Computed values

Q: What does r²SCAN on r²SCAN+rVV10 geometries give for a Si atom (bonded to 3 O of the surface) of reacted SiCl2 (split into Si (on O) and 2 × Cl (on Al)) on bare α-Al2O3(0001) (coverage 0.73 per nm²) (remark: other products may be lower)?
A: The Bader charge of Si (ground state) is 1.68 e, the Bader charge of Si (with the core hole, counting its charge) is 1.92 e and the adsorbate's gain of Bader electrons with the core hole (which overstates the charge transfer) is 0.63.

Q: What does r²SCAN on r²SCAN+rVV10 geometries give for a surface Si atom (bonded to 3 N and H; 0.3 Å below the adsorbate-free surface's top heavy atom) beside intact adsorbed Si2H6 on beta-Si₃N₄ (0001) (clean surface) (areal coverage of 0.67 per square nanometer) (remark: the surface is metastable, as it has a lower form; at best metastable, as a reacted form is lower)?
A: The Bader charge of Si (ground state) is 2.96 e and the Bader charge of Si (with the core hole, counting its charge) is 2.73 e.

Task: estimate the r²SCAN result for an Si atom occupying an Ta site in amorphous Ir₄₅Ta₅₅ (averaged over sites) (remark: a learned potential made the glass).
Answer: Bader charge of Si -0.14 e, Bader volume of Si 13.4 Å³, magnetic moment of Si 0 μB and distance from Si to its nearest atom 2.50 Å

Task: estimate the r²SCAN result for Si on W's site in amorphous Ni55W45 (mean over sites) (remark: a learned potential made the glass).
Answer: Bader charge of Si -0.06 e, Bader volume of Si 12.8 Å³, magnetic moment of Si 0 μB and distance from Si to its nearest atom 2.31 Å

Q: What does r²SCAN on r²SCAN+rVV10 geometries give for a Si atom (bonded to 2 N and 2 C) of intact adsorbed SiMe2(NMe2)2 on bare Cu2O(111) (coverage 0.81 per nm²) (remark: another termination may be more stable; the surface is metastable, as it has a lower form)?
A: The Bader charge of Si (ground state) is 2.91 e, the Bader charge of Si (with the core hole, counting its charge) is 2.32 e and the adsorbate's gain of Bader electrons with the core hole (which overstates the charge transfer) is 0.17.

Task: estimate the r²SCAN on r²SCAN+rVV10 geometries result for a Si atom (bonded to 3 Cl and Si, and to Ge of the surface) of intact adsorbed Si2Cl6 on clean Ge(100)-p(2×2) with buckled dimers (areal coverage of 0.78 per square nanometer) (remark: at best metastable, as a reacted form is lower).
Answer: Bader charge of Si (ground state) 2.06 e, Bader charge of Si (with the core hole, counting its charge) 0.99 e and adsorbate's gain of Bader electrons with the core hole (which overstates the charge transfer) 0.67

Q: What does r²SCAN give for cleavage through a sheet of Si on Ta sites in the (10-10) plane of TaN (space group P-6m2) (WC-type structure, 2.95 Si per nm² or 1 per 4 primitive cells of the plane, neutral cell, cut between atomic planes 1.70 Å apart, with N outermost on one side and Ta on the other, with Si in the crystal before cleaving) (remark: r2SCAN probably overstates the clean faces' magnetism)?
A: The Bader charge of Si is 1.00 e, the shortest Si-N distance is 2.291 Å and the expansion normal to the sheet is -0.05 Å.